DFT results

ordered W<sub>0.75</sub>Mo<sub>0.25</sub>O<sub>3</sub> (Pmm2) (under 4 GPa pressure) was studied in HSE06@PBE, where its calculated VBM–CBM gap equals 2.0 eV.

Within MS1, SnPb<sub>2</sub>STe<sub>2</sub> (C2/m) (C2/m-ordered) (remark: doubtful: the gap is so narrow that the bands may be crossed or inverted) is found to have a calculated VBM–CBM gap of 0.1 eV.

Ta<sub>5</sub>W<sub>2</sub> (C2/m) ((001) biaxial strain, ε = -1.5%) was studied in DFT-PBEsol, where its calculated VBM–CBM gap equals 0.0 eV.

Within DFT-HSE06, MgZn<sub>6</sub>Te<sub>7</sub> (R3m) (ε<sub>biax</sub> = +2.25% in the (11-20) plane, all other strains zero) is found to have a calculated VBM–CBM gap of 2.0 eV.

Within HISS, C<sub>48</sub>H<sub>26</sub>N<sub>20</sub> (P-1) (under 4.5 GPa pressure) (remark: doubtful: the gap is so narrow that the bands may be crossed or inverted) is found to have a calculated VBM–CBM gap of 0.1 eV.

Heusler MnPd<sub>2</sub>In ((001) biaxial strain, ε = +3%) was studied in HISS, where its calculated VBM–CBM gap equals 0.0 eV.

KLuTe2 (R-3m) (on the lattice of KGdTe2) was studied in DFT-HSE06, where its calculated VBM–CBM gap equals 2.2 eV.

Heusler MnCo2Sb (Fm-3m) was studied in DFT-HSE06, where its calculated VBM–CBM gap equals 0.0 eV.